Calculated properties

With RPBE//r²SCAN+rVV10, we obtain for the etch step (*O)2SiF2 + HF(g) + NH3(g) → (*O)SiF3 + *OH + NH3(g) (HF breaking the Si-O back bond, with NH3 as the proton's relay; once the site has reacted with 1 HF) on α-cristobalite SiO2(101) with 4.9 single Si-OH groups per nm² (A = 1.63 nm² per surface cell) (remark: r2SCAN+rVV10 missed its lab check on barriers; a higher saddle may lie on the way) an intrinsic activation energy (relative to the adsorbed reactant) of 0.63 eV, a transition state energy with respect to the separated reactants of -0.29 eV, an energy barrier of the back reaction from an intermediate of 0.27 eV and an overall activation barrier including product desorption (maximum energy increase from any state to a subsequent one) of 0.89 eV.